Simulation summary

orthorhombic Ca1 O3 Ta1 [Pnma, No. 62] / DFT (r2SCAN) / shear modulus G 77 GPa / E 202 GPa